sulfur migration along a Σ5 [001](310) symmetric tilt grain boundary of bcc-Mo by RPBE (remark: the same calculation in r2SCAN missed its lab check) => migration barrier of the S interstitial or interstitialcy (along [001]) 1.17 eV, migration barrier of the S interstitial or interstitialcy (along [1-30]) 1.17 eV
sulfur grain-boundary diffusion along the CSL Σ5 (310)[001] symmetric tilt boundary in face-centred cubic iridium by DFT-r2SCAN (remark: this method missed its lab check) => migration barrier of the S interstitial or interstitialcy (along [001]) 1.33 eV, migration barrier of the S interstitial or interstitialcy (along [1-30]) 1.30 eV